First-principles data

Compound & Case & Functional & Remark & Result \\
\hline
α-cristobalite SiO2(101) with 4.9 single silanols per nm² & reaction O-Si(OEt)3* + H2O2 → O-Si(OEt)2(OOH)* + EtOH (co-reactant's ligand exchange; following O-H* + Si(OEt)4 → O-Si(OEt)3* + EtOH; the grafted Si is bonded to one O of the surface), 1.63 nm² cell & transition-state theory on HSE06-D3(BJ)//r2SCAN+rVV10 with a ωB97M-V cluster correction & r2SCAN+rVV10 missed its lab check on barriers; a lower path may exist; this method's largest rise lies between other states & log10 of the first-order rate constant in s⁻¹ for barrier crossing from the adsorbed state at 300 °C 2.0; log10 of the first-order rate constant in s⁻¹ for barrier crossing from the adsorbed state at 400 °C 3.5 \\
β-Si3N4(0001) with 6.0 NH2 and 6.0 NH per nm² & reaction N-H* + Ta(OEt)5 → N-Ta(OEt)4* + EtOH (first ligand exchange), 1.50 nm² cell & transition-state theory on rev-vdW-DF2//r2SCAN+rVV10 & r2SCAN+rVV10 missed its lab check on barriers; the products lie above the transition state & log10 of the first-order rate constant in s⁻¹ for barrier crossing from the adsorbed state at 100 °C 3.6; log10 of the first-order rate constant in s⁻¹ for barrier crossing from the adsorbed state at 200 °C 5.6; log10 of the first-order rate constant in s⁻¹ for barrier crossing from the adsorbed state at 300 °C 6.8; log10 of the first-order rate constant in s⁻¹ for barrier crossing from the adsorbed state at 400 °C 7.7 \\